Simulation summary

hydroxylated α-cristobalite SiO2(101) (single silanols, 4.9 OH/nm²), band of the symmetric N-C stretch of CH3 bonded to N (mixed with the rock of CH3 bonded to N; one mode per cell) at the reacting site after the step O-H* + Mo(NtBu)2(NMe2)2 → O-Mo(NtBu)2(NMe2)* + HNMe2, 1.6 nm² cell by r2SCAN+rVV10 (remark: the product may have lower forms) => share of the named motion in the band 67 %